Simulation summary

Sr$_2$CuO$_2$ClBr (I4mm, #107), K dopant on a Sr site (KSr) (site 1 of 2), 1 in 10 by DFT-r2SCAN → electronic DOS in a window of about ±0.4 eV centered on the Fermi energy 0.154 states/eV per atom
Y2SSe2 (Immm), (010) surface, 8.4 Å film by mBEEF → ionization potential (IP) 5.80 eV
AlSb (F$\bar{4}$3m, #216), Pt dopant on an Al site (PtAl), 1 in 27 by HLE16 (remark: doubtful: the moment doesn't fit the electron count, so bands are partly filled on this k-mesh) → total magnetization of the cell 1.249 μ_B, maximum atom-resolved spin moment 0.276 μ_B
Ba$_2$CrNbO$_6$ (Fm$\bar{3}$m, #225) by DFT-PBEsol (remark: not the ground state) → calculated width of the largest electronic gap close to E$_F$ 0.539 eV, calculated gap between the highest occupied and lowest unoccupied levels 0.539 eV